formula, symmetry, theory, result
tetragonal CoNi12Al3, "P4/mmm, no. 123", r2SCAN, m(Co) 2.10 μ_B
triclinic C14H28CoNa2O20, "P-1, no. 2", r2SCAN+U+rVV10, m(Co) 2.62 μ_B
monoclinic EuH2P2O7, "C2/c, no. 15", r2SCAN, m(Eu) 6.75 μ_B
monoclinic Li3PaNp2Te6, "C2/m, no. 12", r2SCAN+rVV10, m(Pa) 1.38 μ_B; m(Np) 3.91 μ_B
CrNi7As2Te2, I4/mmm, r2SCAN, m(Cr) 2.59 μ_B
orthorhombic NaYb2OsO6, "Pmn21, no. 31", r2SCAN, m(Yb) -0.80 μ_B; m(Os) 1.22 μ_B
trigonal ZrMnSb2, "P-3m1, no. 164", r2SCAN, m(Zr) 0.16 μ_B; m(Mn) 4.02 μ_B; m(Sb) -0.07 μ_B
hexagonal La5Sn3I, "P63/mcm, no. 193", r2SCAN, m(Sn) -0.08 μ_B